First-principles data

| formula | functional | remark | relative energy (fluorite-type polymorph taken as zero) [meV/atom] |
|---|---|---|---|
| rutile HfO2 | DFT (PBE) | doubtful: it includes the strain energy of another functional's geometry | -62.86 |